Calculated properties

Calculations on HoErWB6 (space group Pbam) with r2SCAN+rVV10 yield an elastic shear modulus of 200 GPa and an E-modulus of 461 GPa.
Calculations on Mg4CdTeSe4 (space group Imm2) with r2SCAN+rVV10 yield an elastic shear modulus of 16 GPa and an E-modulus of 43 GPa.
Calculations on WAs2 (space group C2/m) with DFT-r2SCAN yield an elastic shear modulus of 95 GPa and an E-modulus of 238 GPa.
Calculations on GdZr2N3 (space group P-3m1) with DFT-r2SCAN yield an elastic shear modulus of 153 GPa and an E-modulus of 375 GPa.
Calculations on Bi2VSbO6(SeO4)2 (space group P-31c) with r2SCAN+rVV10 yield an elastic shear modulus of 24 GPa and an E-modulus of 63 GPa.
With r2SCAN+rVV10, we obtain for Cs2Mo3Re3Sb3Se3 (space group P-6) an elastic shear modulus of 17 GPa and an E-modulus of 44 GPa.
With DFT-r2SCAN, we obtain for Zr16PbC8Te7 (space group P-6m2) an elastic shear modulus of 90 GPa and an E-modulus of 223 GPa.
Calculations on ordered Zr0.25Ti0.75O2 (space group C2/c) with DFT-r2SCAN yield an elastic shear modulus of 52 GPa and an E-modulus of 143 GPa.